Formula & Space group & Method & Im ε_inter at ħω = 0.5 eV & Im ε_inter at ħω = 0.75 eV & Im ε_inter at ħω = 1 eV & Im ε_inter at ħω = 1.25 eV & Im ε_inter at ħω = 1.5 eV & Im ε_inter at ħω = 2 eV \\
\hline
CaCu2In2 & C2/m & DFT (r2SCAN) & 48 & 48 & 28 & 23 & 19 & 9.9 \\